Calculated properties

1.5% biaxially compressed SiO2/Si(001), Si atom (bonded to 1 O at 1.62 Å and 3 Si at 2.30 to 2.31 Å; bonded to the added O; 7.4 Å into the Si from the interface) at interstitial O (charge 0; 8.1 Å into the Si from the interface) in a stack | PBEsol ΔSCF on HSE06 geometries (remark: atoms' shifts narrowly missed their lab check; one small model of the interface; the frozen core made Si's shifts 12% too large in test molecules) | defect-induced shift in the Si 2p binding energy of the same atom 0.47 eV | initial-state Si 2p binding energy shift relative to the same atom in the defect-free structure 0.20 eV | screening part of the defect-induced Si 2p core-level shift (same atom, with vs. without the defect) 0.27 eV